DFT results

Within DD-PBE0 on HSE06 geometries, a defect pair of a substitutional calcium impurity at the gallium site and a substitutional iron impurity at the gallium site in wurtzite GaN (space group P6₃mc) (charge +1, spin 5/2, about Cs symmetry, nucleus: Ga with 4 N at 1.93 to 1.96 Å, 3.21 Å from the atom with the most spin, mean of 2 alike) (remark: the ground state is unsure; the isotropic part lacks core polarization) is found to have an isotropic hf interaction constant a of ⁶⁹Ga of 8.28 MHz and a b(⁶⁹Ga) (axial hf term, A∥ = a + 2b) of 1.24 MHz. A substitutional titanium impurity at the gallium site in β-Ga₂O₃ (charge 0, spin 1/2, on the Ga site with 6 O at a mean 2.00 Å, about Cs symmetry, nucleus: Ga with 4 O at 1.83 to 1.86 Å, 3.45 Å from the atom with the most spin, mean of 2 alike) was studied in PBEsol on HSE06 geometries (remark: rough, as it's sensitive to the k-mesh; the isotropic part lacks core polarization), where its isotropic hf interaction constant a of ⁶⁹Ga equals 4.36 MHz and its b(⁶⁹Ga) (axial hf term, A∥ = a + 2b) equals 0.34 MHz.